DFT results

intermetallic Pt4Ni in I4/m, (110) slab, 4.3-Å-thick slab / BEEF-vdW / work function Φ 5.7 eV
Hf4InC2As in P-6m2, (11-20) surface, 5.0 Å film / r²SCAN+SOC / work function Φ 3.8 eV
intermetallic Pd3AuCu in C2/c, (001) slab, 8.9-Å-thick slab / DFT-r2SCAN / work function Φ 5.2 eV
Sc3Se (scandium selenide), (001) thin film, thickness ≈ 8 Å / PBEsol+SOC / work function Φ 3.2 eV